DFT results

Ti at the Σ7 (321)[-111] symmetric tilt grain boundary in fcc Cu, substituting for Cu 1.1 Å from the boundary plane, one solute atom per 0.96 nm²
functional: DFT (r2SCAN)
remark: this method missed its lab check
ΔE_seg (bulk Cu substitutional reference, negative = exothermic segregation): -0.26 eV